r2SCAN predicts that a Ga atom (bonded to 4 O; 3.79 Å from the defect) at an O vacancy with one H 2.2 Å away (charge -1; as H on metal; the missing O was bonded to 2 Ga and 1 Zn; the metals nearest to the vacant site are Ga at 1.2 Å, Zn at 1.9 Å, Ga at 2.4 Å, Ga at 2.7 Å and Zn at 3.1 Å) in amorphous oxide of Ga and Zn in the atomic ratio 2:1 (remark: not checked against measurements; a learned potential made the glass; metals trap two of the electrons; without the cell's charged background, about 0.2 eV higher per unit of positive charge; with the core hole its sign may differ) has an initial-state chemical shift of the Ga 1s binding energy from its mean in the defect-free film of 0.56 eV and an initial-state Ga 1s core-level shift (CLS) from the same atom's binding energy in the pristine structure of 0.11 eV. r2SCAN predicts that a Ga atom (neighbours O at 1.89, 1.91, 1.92, 1.98 and 1.99 Å; nearest metal Ga at 2.94 Å) in amorphous In-Ga oxide (In:Ga = 1:2) (defect-free, quenched sample 6) (remark: not checked against measurements; a learned potential made the glass) has an initial-state chemical shift of the Ga 1s binding energy from its mean in the defect-free film of -0.53 eV.